First-principles data

formula	symmetry	case	functional	remark	maximum zone-center phonon frequency (no LO-TO splitting) [cm^-1]
Rb2HfCl4Br2	I4/m	-	r2SCAN	without LO-TO splitting	313
CuIn4AlTe8	P-42m	-	PET-OMat-S (machine-learned potential)	without LO-TO splitting	302
YAgO2	P63/mmc	-	r2SCAN	without LO-TO splitting	650
KAuP2	Cm	-	PBEsol	without LO-TO splitting	471
Na2BiOF5	I4mm	-	SevenNet-0 (machine-learned potential)	without LO-TO splitting	621
beta-Li3Sb	-	+3.6% shear strain between [110] and [001]	optPBE-vdW	without LO-TO splitting	352
AgHg2InS4	I-42m	+3% uniaxial strain along [001], other dimensions held	PBEsol	without LO-TO splitting	286
CuAl2AsSe2	I-4m2	-	LDA	without LO-TO splitting	407